Simulation summary

| formula | symmetry | system | method | remark | result | experiment |
|---|---|---|---|---|---|---|
| thortveitite-type Sc2Ge2O7 | C2/m | (100)-plane biaxial strain: +0.75% | rigid-ion Morse (force field) | - | V/N 12.7 Å³/atom | - |
| KTlInBr3 | Imm2 | - | DFT-PBEsol | - | orientationally averaged electronic relative permittivity ε_r,∞ 4.628; direction-averaged n(0) 2.151 | - |
| GaAl2BSb4 | R3m | - | DFT-PBEsol | - | frequency of the lowest Γ-point optical mode (negative values denote imaginary frequencies) 38.81 cm-1 | - |
| W3MoSe8 | P-6m2 | -1.2% biaxial strain in the (0001) plane | r2SCAN+rVV10 | - | V/N 20.3 Å³/atom | - |
| RuIrNi2Al4 | Pmm2 | - | DFT (LDA) | - | formation enthalpy -0.78 eV/atom | - |
| ordered LiCdP0.5Sb0.5 | R3m | - | SevenNet-0 (machine-learned potential) | - | V/N 22.3 Å³/atom | - |
| AlNbO4 | Cmmm | - | DFT-HSE06 | - | calculated band-gap energy 3.05 eV | - |
| diamond (C) | - | [001], [110] shear strain component = +2.25% | r2SCAN+D3(BJ)-ATM | - | calculated band-gap energy 4.31 eV | unstrained C (diamond, Fd-3m): band gap = 5.5 eV (300 K) |
| ordered Ga0.5Al0.5BN2 | R3m | - | DFT-PBEsol | - | frequency of the lowest Γ-point optical mode (negative values denote imaginary frequencies) 119.7 cm-1; orientationally averaged electronic relative permittivity ε_r,∞ 5.122; direction-averaged n(0) 2.263; double refraction (n_e − n_o) 0.001 | - |
| Sc2Ru4ZnGa | P4/mmm | - | r2SCAN+rVV10 | - | density of states within about 0.2 eV of the Fermi energy 1.057 states/eV per atom | - |
| MnAu2Ga | Fm-3m | fixed MnCu2Ga cell | rSCAN | - | net spin moment 0.94 μ_B/atom | - |
| HfPtCuSi2 | I-4m2 | - | DFT-r2SCAN | - | frequency of the lowest Γ-point optical mode (negative values denote imaginary frequencies) 85.20 cm-1 | - |
| VMo3Cu4Al4 | I4mm | at 4 GPa | DFT-r2SCAN | - | a 4.397 angstrom; c-axis length 16.82 angstrom; crystal density 7.159 g/cm³; average nearest-neighbor distance 2.533 angstrom; shortest V nearest-neighbour distance 2.524 angstrom; longest V–X distance (X = first-shell neighbor) 3.110 angstrom | - |
| A15 V3Ga | - | biaxially strained by +3% in the (001) plane, cell otherwise fixed | DFT-PBEsol | - | frequency of the lowest Γ-point optical mode (negative values denote imaginary frequencies) 35.41 cm-1 | - |
| ordered ZrS0.5Se0.5Te | P3m1 | +0.5% [11-20] uniaxial strain | HSE06+D3(BJ) | - | density of states within about 0.2 eV of the Fermi energy 0.108 states/eV per atom; strain energy E_s 0.174 meV per atom; axial stress under uniaxial loading (tensile positive) 0.430 GPa | - |
| tolovkite (IrSbS) | - | - | DFT-HSE06 | - | calculated band-gap energy 2.31 eV | - |
| NbIrTiAl | F-43m | - | vdW-DF-C09 | not the ground state | net spin moment 0.42 μ_B/atom | - |
| ordered W0.5Mo0.5Si0.5Ge1.5 | Cm | - | MACE-MPA-0 (machine-learned potential) | - | G_VRH 137.1 GPa; modulus of elasticity (Hill average) 328.0 GPa; ν (Hill average) 0.196; longitudinal wave speed c_L in a polycrystal 6.114 km s⁻¹; polycrystalline transverse sound velocity 3.760 km s⁻¹; Debye temperature derived from elastic moduli 500.9 K | - |
| YbOCl | R-3m | under an applied pressure of 4 GPa | rVV10 | without LO-TO splitting | ω_max(Γ) 450 cm-1 | - |
| Sc3CuRh2Ga3 | P-62m | - | DFT-HSE06 | doubtful: it includes the strain energy of another functional's geometry | formation enthalpy -0.87 eV/atom | - |
| BaGeF6 | R-3m | - | DFT-r2SCAN | - | calculated direct band gap 6.904 eV | - |
| Cs2CrF5 | P4/mmm | - | DFT-HSE06 | - | formation enthalpy -3.04 eV/atom | - |
| TiZrCu | I4mm | - | DFT-r2SCAN | - | density of states within about 0.2 eV of the Fermi energy 0.572 states/eV per atom; ⟨v_F⟩ 3.444 10⁵ m/s; polarization-averaged intraband plasma energy 3.393 eV; bare in-plane plasma frequency ω_p,ab 3.636 eV; Drude ħω_p (c-axis component) 2.844 eV; direction-averaged resistivity scaling figure of merit (ρ_0λ) 17.74 10⁻¹⁶ Ω m² | - |
| SrCoZn6 | P4/mmm | - | DFT-HSE06 | - | net spin moment 0.22 μ_B/atom | - |
| ordered Cs0.5Rb1.5KTlTe2 | Pm | - | PBE0-1/3 | - | calculated band-gap energy 3.01 eV | - |
| ordered Ga0.75Al0.25P0.25As0.75 | R3m | under an applied pressure of 2 GPa | DFT-PBEsol | - | frequency of the lowest Γ-point optical mode (negative values denote imaginary frequencies) 48.71 cm-1 | - |
| SbP5 | Cm | - | rev-vdW-DF2 | - | frequency of the lowest Γ-point optical mode (negative values denote imaginary frequencies) 84.54 cm-1; mean phonon thermal conductivity κ_ph at a temperature of 300 K 8.031 W m-1 K-1; directionally averaged lattice thermal conductivity at 300 K without isotope scattering 8.073 W m-1 K-1 | - |
| Cs2AuI | Cmcm | - | PET-MAD-S 1.6 (machine-learned potential) | without LO-TO splitting | ω_max(Γ) 83 cm-1 | - |
| Zn2SiO4-III | Pnma | +1.5% shear strain between [001] and [010] | DFT-r2SCAN | - | strain energy E_s 0.369 meV per atom; shear stress τ 0.637 GPa | - |
| La3LuO6 | P3m1 | - | vdW-DF2 | doubtful: it includes the strain energy of another functional's geometry | formation enthalpy -3.76 eV/atom | - |
| ordered GaP0.75As0.25 | R-3m | fixed In4P3As cell | SCAN+rVV10 | - | density of states within about 0.2 eV of the Fermi energy 0.464 states/eV per atom | - |
| Tl3Ga3SeS2Te3 | P1 | under an applied pressure of 1 GPa | PET-OMAD-S+D3(BJ) (machine-learned potential) | - | frequency of the lowest Γ-point optical mode (negative values denote imaginary frequencies) 31.74 cm-1 | - |